DFT results

## pyrite FeS2 in Pa-3
DFT-PBEsol results
bulk elastic modulus: 183 GPa
experimental value: bulk modulus = 140 GPa (pyrite, 298 K)

## wurtzite BeO in #186, -1.5% biaxial strain in the (0001) plane
DFT-PBEsol results
bulk elastic modulus: 240 GPa
experimental value: unstrained BeO (wurtzite, P63mc): bulk modulus = 212 GPa (isothermal)

## In2AlN3 in P3m1
DFT-PBEsol results
bulk elastic modulus: 152 GPa

## COTaV in #187
DFT-PBEsol results
bulk elastic modulus: 254 GPa